r2SCAN+rVV10 run on Ba3P4(010) (Fdd2) deposited on MgO(100) (Fm-3m), fit 2 finished: interfacial work of separation = 0.422 J/m^2, minimum distance across the interface d_min = 2.83 Å, interface dipole barrier = -0.141 eV
r2SCAN+rVV10 run on P63/mmc MoS2(0001) on Fm-3m NaCl(100) finished: interfacial work of separation = 0.237 J/m^2, minimum distance across the interface d_min = 3.53 Å, interface dipole barrier = 0.0941 eV
r2SCAN+rVV10 run on YScO3(110) (Pnma) deposited on TeO3(01-12) (R-3c) finished: interfacial work of separation = 2.72 J/m^2, minimum distance across the interface d_min = 1.90 Å, interface dipole barrier = -5.19 eV
r2SCAN+rVV10 run on WB(001) (I41/amd) deposited on Ag3PS4(010) (Pmn21) (remark: this method failed a lab check: work of separation) finished: interfacial work of separation = 1.35 J/m^2
r2SCAN+rVV10 run on NaI(100) (Fm-3m) deposited on Y6WO12(11-20) (R-3) finished: interfacial work of separation = 0.693 J/m^2, minimum distance across the interface d_min = 2.30 Å, interface dipole barrier = 1.48 eV
r2SCAN+rVV10 run on LaS(100) (Fm-3m) deposited on W(100) (Im-3m), fit 3 finished: interfacial work of separation = 2.16 J/m^2, minimum distance across the interface d_min = 2.51 Å, contact potential difference Φ(LaS) − Φ(W) = -2.39 eV
r2SCAN+rVV10 run on Fe(111) (Im-3m) deposited on TiSe2(0001) (P-3m1) finished: interfacial work of separation = 1.76 J/m^2, minimum distance across the interface d_min = 2.27 Å, contact potential difference Φ(Fe) − Φ(TiSe2) = -1.67 eV
r2SCAN+rVV10 run on TiN(100) (Fm-3m) deposited on Lu2Si2O7(010) (C2/m) (remark: this method failed a lab check: work of separation) finished: interfacial work of separation = 1.08 J/m^2